* MgCdZn4Se6 [P3m1]: DFT-r2SCAN electron band mass 0.13 mₑ
* Ca4ZnTe5 (calcium zinc telluride) [R-3m]: vdW-DF-cx electron band mass 0.46 mₑ
* BeAg2SiS4 [P1]: DFT-r2SCAN electron band mass 0.36 mₑ
* Rb3NaS2 (rubidium sodium sulfide) [P-4m2]: HLE16 electron band mass 0.47 mₑ
* alpha-zinc pyrovanadate [C2/c], at the lattice parameters of Ni2V2O7: DFT-PBEsol electron band mass 2.17 mₑ
* MgPbP2 (magnesium lead phosphide) [I-42d], +2.4% axial strain along [001] at fixed cross-section: DFT-PBEsol electron band mass 0.05 mₑ
* InAl2As2Sb [Cm], at the lattice parameters of InAl2P2Sb: DFT-HSE06 (remark: doubtful) electron band mass 0.32 mₑ
* KClF6 [R-3m], under biaxial strain of +0.8% in the (11-20) plane: DFT-r2SCAN (remark: doubtful: two programs disagree under PBEsol) electron band mass 1.79 mₑ